r2SCAN meta-GGA run on orthorhombic Y7Al2Te2 (Imm2, #44) finished: shear modulus of elasticity = 31 GPa, tensile modulus = 80 GPa
r2SCAN meta-GGA run on orthorhombic Zr4BN2 (Cmmm, #65) finished: shear modulus of elasticity = 117 GPa, tensile modulus = 290 GPa